Simulation summary

Task: estimate the r²SCAN result for the (001) surface of Mn6FeCo5 (space group Immm).
Answer: surface energy γ 2.31 J/m^2

Task: estimate the r²SCAN result for MoIr2 (space group Immm).
Answer: magnetic moment 0.00 μB/atom

Task: estimate the PBEsol, with the gap widened to HSE06's result for BeGeP2 (space group I-42d).
Answer: electronic part of the relative permittivity after widening the bandgap to that of HSE06 9.3 and total (electronic + ionic) dielectric constant with the gap shifted to that of HSE06 10.5

Q: What does r²SCAN+U give for NaFeSnO4 (space group Pmc21)?
A: The highest magnetic moment on any atom is 4.02 μB, the magnetisation μ0M is 0.00 T and the energy gain of the FM state over the most stable alternative spin configuration is -7 meV per magnetic atom.

Task: estimate the r²SCAN result for Co3Te8 (space group R-3).
Answer: enthalpy of formation -0.10 eV atom⁻¹

Q: What does r²SCAN+D4 give for Cd3O(OH)4 (space group P-3m1)?
A: The low-frequency dielectric constant is 9.3.

Task: estimate the HSE06 result for spinel ZnSc2O4.
Answer: largest eigenvalue of the HSE06 κl tensor at 300 K 15.17 W/(m·K)

Q: What does r²SCAN+U, with HSE06's ε∞ give for BaNi4O8 (space group R-3m)?
A: The low-frequency dielectric constant is 10.6.

Q: What does the Bethe-Salpeter equation for an X-ray absorption spectrum (on r²SCAN's bands) give for Zn2TaN3 (space group Cmc21) (remark: at one of N's 2 sites)?
A: The BSE absorption cross-section at the first N K-edge peak is 1.98 Mb.

Q: What does r²SCAN+rVV10 give for ZnBeTe2 (space group I-42d)?
A: The magnetic moment is 0.00 μB/atom.

Q: What does r²SCAN+U give for monoclinic Gd2MoO6?
A: The mean free path at which the normalized cumulative κph reaches 0.5 at 300 K in r²SCAN+U BTE calculations is 26.2 nm and the four-phonon contribution to the total scattering rate of heat-carrying phonons at 300 K (BTE, r2SCAN+U) is 4.7 %.

Q: What does HSE06 give for Cu2ZnSiTeSe3 (space group Cm)?
A: The HSE06 maximum zone-center phonon frequency without the non-analytical term correction is 408 cm-1, the maximum IR mode intensity calculated with HSE06 is 325 km/mol per formula unit, the HSE06 total integrated infrared absorption intensity per unit volume is 7.77 km/mol per Å³ and the relative contribution of the most intense peak to the total infrared intensity at the HSE06 level is 23 %.